First-principles data

r2SCAN meta-GGA predicts that Li2C2O4 (space group P1) has a theoretical density of 2.14 g/cm3 and a cohesive energy of 5.39 eV per atom.
r2SCAN meta-GGA predicts that RbNa2ScF6 (space group No. 7) has a theoretical density of 3.29 g/cm3 and a cohesive energy of 4.74 eV per atom.